La₁₁Cu₄Al₉ in No. 65 / r²SCAN / free-carrier plasma frequency 2.24 eV / Fermi velocity v_F (rms) 2.88 ×10⁵ m/s / ρ_0λ product 30.8 ×10⁻¹⁶ Ω m² / smallest principal plasma frequency 1.63 eV / highest plasma frequency ω_p in any direction 3.07 eV / resistivity × MFP along the best axis 16.7 ×10⁻¹⁶ Ω m²
Sr₆Zn₂In in No. 71 / r²SCAN / free-carrier plasma frequency 1.95 eV / Fermi velocity v_F (rms) 3.04 ×10⁵ m/s / ρ_0λ product 42.6 ×10⁻¹⁶ Ω m² / smallest principal plasma frequency 1.81 eV / highest plasma frequency ω_p in any direction 2.04 eV / resistivity × MFP along the best axis 39.5 ×10⁻¹⁶ Ω m²
BaPt₄Ge₄ in No. 87 / r²SCAN / free-carrier plasma frequency 2.60 eV / Fermi velocity v_F (rms) 4.21 ×10⁵ m/s / ρ_0λ product 33.4 ×10⁻¹⁶ Ω m² / smallest principal plasma frequency 2.49 eV / highest plasma frequency ω_p in any direction 2.81 eV / resistivity × MFP along the best axis 28.2 ×10⁻¹⁶ Ω m²
Cr₂MnCo₅ in No. 139 / r²SCAN / free-carrier plasma frequency 2.79 eV / Fermi velocity v_F (rms) 2.05 ×10⁵ m/s / ρ_0λ product 15.9 ×10⁻¹⁶ Ω m² / smallest principal plasma frequency 1.48 eV / highest plasma frequency ω_p in any direction 3.25 eV / resistivity × MFP along the best axis 12.2 ×10⁻¹⁶ Ω m²
Rb₃Ce₂PaS₆ in No. 12 / r²SCAN+rVV10 / free-carrier plasma frequency 0.81 eV / Fermi velocity v_F (rms) 1.15 ×10⁵ m/s / ρ_0λ product 105 ×10⁻¹⁶ Ω m² / smallest principal plasma frequency 0.70 eV / highest plasma frequency ω_p in any direction 0.91 eV / resistivity × MFP along the best axis 84.1 ×10⁻¹⁶ Ω m²
Ir₂PdZn₉ in No. 123 / r²SCAN / free-carrier plasma frequency 5.66 eV / Fermi velocity v_F (rms) 7.06 ×10⁵ m/s / ρ_0λ product 11.5 ×10⁻¹⁶ Ω m² / smallest principal plasma frequency 4.74 eV / highest plasma frequency ω_p in any direction 6.07 eV / resistivity × MFP along the best axis 10.2 ×10⁻¹⁶ Ω m²
CoS2 in Pnnm / r²SCAN / free-carrier plasma frequency 3.27 eV / Fermi velocity v_F (rms) 4.24 ×10⁵ m/s / ρ_0λ product 22.3 ×10⁻¹⁶ Ω m² / smallest principal plasma frequency 3.03 eV / highest plasma frequency ω_p in any direction 3.61 eV / resistivity × MFP along the best axis 18.3 ×10⁻¹⁶ Ω m²
La₄AuSe₂S in No. 10 / r²SCAN+rVV10 / free-carrier plasma frequency 2.66 eV / Fermi velocity v_F (rms) 3.03 ×10⁵ m/s / ρ_0λ product 23.7 ×10⁻¹⁶ Ω m² / smallest principal plasma frequency 2.19 eV / highest plasma frequency ω_p in any direction 3.25 eV / resistivity × MFP along the best axis 16.5 ×10⁻¹⁶ Ω m²
Hf₄PN₃ in No. 194 / r²SCAN / free-carrier plasma frequency 2.85 eV / Fermi velocity v_F (rms) 4.87 ×10⁵ m/s / ρ_0λ product 31.6 ×10⁻¹⁶ Ω m² / smallest principal plasma frequency 2.74 eV / highest plasma frequency ω_p in any direction 2.90 eV / resistivity × MFP along the best axis 30.4 ×10⁻¹⁶ Ω m²
Ca₂AuIn₃ in No. 25 / r²SCAN / free-carrier plasma frequency 4.90 eV / Fermi velocity v_F (rms) 8.67 ×10⁵ m/s / ρ_0λ product 18.8 ×10⁻¹⁶ Ω m² / smallest principal plasma frequency 3.26 eV / highest plasma frequency ω_p in any direction 7.02 eV / resistivity × MFP along the best axis 10.1 ×10⁻¹⁶ Ω m²
YMg4Ni in Pmma / r²SCAN / free-carrier plasma frequency 3.72 eV / Fermi velocity v_F (rms) 4.79 ×10⁵ m/s / ρ_0λ product 17.9 ×10⁻¹⁶ Ω m² / smallest principal plasma frequency 2.53 eV / highest plasma frequency ω_p in any direction 4.52 eV / resistivity × MFP along the best axis 12.7 ×10⁻¹⁶ Ω m²
RhPt₃Cu in No. 11 / r²SCAN / free-carrier plasma frequency 3.28 eV / Fermi velocity v_F (rms) 2.21 ×10⁵ m/s / ρ_0λ product 11.8 ×10⁻¹⁶ Ω m² / smallest principal plasma frequency 2.68 eV / highest plasma frequency ω_p in any direction 4.02 eV / resistivity × MFP along the best axis 8.28 ×10⁻¹⁶ Ω m²
Ca₂Au₄ZnAl₃ in No. 115 / r²SCAN / free-carrier plasma frequency 5.36 eV / Fermi velocity v_F (rms) 7.00 ×10⁵ m/s / ρ_0λ product 12.5 ×10⁻¹⁶ Ω m² / smallest principal plasma frequency 4.47 eV / highest plasma frequency ω_p in any direction 5.76 eV / resistivity × MFP along the best axis 10.7 ×10⁻¹⁶ Ω m²
Ba2ZnN in Pnma / r²SCAN+rVV10 / free-carrier plasma frequency 1.93 eV / Fermi velocity v_F (rms) 3.01 ×10⁵ m/s / ρ_0λ product 41.8 ×10⁻¹⁶ Ω m² / smallest principal plasma frequency 1.72 eV / highest plasma frequency ω_p in any direction 2.09 eV / resistivity × MFP along the best axis 37.5 ×10⁻¹⁶ Ω m²
Rb2AcF6 in Immm / r²SCAN / free-carrier plasma frequency 0.39 eV / Fermi velocity v_F (rms) 0.36 ×10⁵ m/s / ρ_0λ product 127 ×10⁻¹⁶ Ω m² / smallest principal plasma frequency 0.30 eV / highest plasma frequency ω_p in any direction 0.47 eV / resistivity × MFP along the best axis 88.9 ×10⁻¹⁶ Ω m²
SrMg6Zn6 in Immm / r²SCAN / free-carrier plasma frequency 5.20 eV / Fermi velocity v_F (rms) 7.68 ×10⁵ m/s / ρ_0λ product 15.0 ×10⁻¹⁶ Ω m² / smallest principal plasma frequency 4.79 eV / highest plasma frequency ω_p in any direction 5.91 eV / resistivity × MFP along the best axis 12.7 ×10⁻¹⁶ Ω m²
La₂Ag₄Ga₃Sn in No. 115 / r²SCAN / free-carrier plasma frequency 4.78 eV / Fermi velocity v_F (rms) 6.13 ×10⁵ m/s / ρ_0λ product 14.0 ×10⁻¹⁶ Ω m² / smallest principal plasma frequency 4.08 eV / highest plasma frequency ω_p in any direction 5.09 eV / resistivity × MFP along the best axis 12.5 ×10⁻¹⁶ Ω m²
Rh₅PtGa₆ in No. 71 / r²SCAN / free-carrier plasma frequency 5.71 eV / Fermi velocity v_F (rms) 7.82 ×10⁵ m/s / ρ_0λ product 12.4 ×10⁻¹⁶ Ω m² / smallest principal plasma frequency 4.60 eV / highest plasma frequency ω_p in any direction 7.37 eV / resistivity × MFP along the best axis 7.31 ×10⁻¹⁶ Ω m²
FeCuGe₄ in No. 140 / r²SCAN / free-carrier plasma frequency 2.48 eV / Fermi velocity v_F (rms) 2.96 ×10⁵ m/s / ρ_0λ product 28.2 ×10⁻¹⁶ Ω m² / smallest principal plasma frequency 2.47 eV / highest plasma frequency ω_p in any direction 2.51 eV / resistivity × MFP along the best axis 26.5 ×10⁻¹⁶ Ω m²
Ca₆RhSb₂ in No. 189 / r²SCAN+rVV10 / free-carrier plasma frequency 1.86 eV / Fermi velocity v_F (rms) 3.57 ×10⁵ m/s / ρ_0λ product 58.0 ×10⁻¹⁶ Ω m² / smallest principal plasma frequency 0.90 eV / highest plasma frequency ω_p in any direction 2.96 eV / resistivity × MFP along the best axis 25.1 ×10⁻¹⁶ Ω m²
Sc4Rh2PdIn in R-3m / r²SCAN / free-carrier plasma frequency 4.72 eV / Fermi velocity v_F (rms) 5.38 ×10⁵ m/s / ρ_0λ product 12.5 ×10⁻¹⁶ Ω m² / smallest principal plasma frequency 4.39 eV / highest plasma frequency ω_p in any direction 4.88 eV / resistivity × MFP along the best axis 11.7 ×10⁻¹⁶ Ω m²
La₃YCo₂ in No. 12 / r²SCAN / free-carrier plasma frequency 2.39 eV / Fermi velocity v_F (rms) 2.57 ×10⁵ m/s / ρ_0λ product 24.2 ×10⁻¹⁶ Ω m² / smallest principal plasma frequency 2.02 eV / highest plasma frequency ω_p in any direction 2.62 eV / resistivity × MFP along the best axis 20.9 ×10⁻¹⁶ Ω m²
Ag₆In₃Ga₂ in No. 2 / r²SCAN / free-carrier plasma frequency 5.38 eV / Fermi velocity v_F (rms) 9.03 ×10⁵ m/s / ρ_0λ product 16.2 ×10⁻¹⁶ Ω m² / smallest principal plasma frequency 4.65 eV / highest plasma frequency ω_p in any direction 6.14 eV / resistivity × MFP along the best axis 13.1 ×10⁻¹⁶ Ω m²
MgCu in Pm-3m / r²SCAN / free-carrier plasma frequency 8.69 eV / Fermi velocity v_F (rms) 12.5 ×10⁵ m/s / ρ_0λ product 8.29 ×10⁻¹⁶ Ω m²
In₅Al in No. 8 / r²SCAN / free-carrier plasma frequency 8.10 eV / Fermi velocity v_F (rms) 12.2 ×10⁵ m/s / ρ_0λ product 9.67 ×10⁻¹⁶ Ω m² / smallest principal plasma frequency 7.21 eV / highest plasma frequency ω_p in any direction 8.69 eV / resistivity × MFP along the best axis 8.77 ×10⁻¹⁶ Ω m²
FePd₄PtP in No. 123 / r²SCAN / free-carrier plasma frequency 3.11 eV / Fermi velocity v_F (rms) 4.60 ×10⁵ m/s / ρ_0λ product 25.7 ×10⁻¹⁶ Ω m² / smallest principal plasma frequency 2.61 eV / highest plasma frequency ω_p in any direction 3.33 eV / resistivity × MFP along the best axis 21.0 ×10⁻¹⁶ Ω m²
Ti₂Te₃Se in No. 6 / r²SCAN+rVV10 / free-carrier plasma frequency 1.94 eV / Fermi velocity v_F (rms) 3.32 ×10⁵ m/s / ρ_0λ product 47.2 ×10⁻¹⁶ Ω m² / smallest principal plasma frequency 0.80 eV / highest plasma frequency ω_p in any direction 2.34 eV / resistivity × MFP along the best axis 32.2 ×10⁻¹⁶ Ω m²
Sr₂PdCu₄Sb₃ in No. 115 / r²SCAN / free-carrier plasma frequency 3.52 eV / Fermi velocity v_F (rms) 6.47 ×10⁵ m/s / ρ_0λ product 27.5 ×10⁻¹⁶ Ω m² / smallest principal plasma frequency 1.85 eV / highest plasma frequency ω_p in any direction 4.11 eV / resistivity × MFP along the best axis 21.1 ×10⁻¹⁶ Ω m²
FeB₂ in No. 59 / r²SCAN / free-carrier plasma frequency 2.19 eV / Fermi velocity v_F (rms) 2.81 ×10⁵ m/s / ρ_0λ product 30.9 ×10⁻¹⁶ Ω m² / smallest principal plasma frequency 1.76 eV / highest plasma frequency ω_p in any direction 2.61 eV / resistivity × MFP along the best axis 22.1 ×10⁻¹⁶ Ω m²
YbPdGe in Imm2 / r²SCAN / free-carrier plasma frequency 2.13 eV / Fermi velocity v_F (rms) 1.60 ×10⁵ m/s / ρ_0λ product 20.8 ×10⁻¹⁶ Ω m² / smallest principal plasma frequency 1.56 eV / highest plasma frequency ω_p in any direction 2.85 eV / resistivity × MFP along the best axis 11.4 ×10⁻¹⁶ Ω m²
LaMgPtAl in Amm2 / r²SCAN / free-carrier plasma frequency 3.23 eV / Fermi velocity v_F (rms) 4.11 ×10⁵ m/s / ρ_0λ product 20.5 ×10⁻¹⁶ Ω m² / smallest principal plasma frequency 3.04 eV / highest plasma frequency ω_p in any direction 3.55 eV / resistivity × MFP along the best axis 17.9 ×10⁻¹⁶ Ω m²
B2 YbAu / r²SCAN / free-carrier plasma frequency 5.53 eV / Fermi velocity v_F (rms) 5.38 ×10⁵ m/s / ρ_0λ product 9.11 ×10⁻¹⁶ Ω m²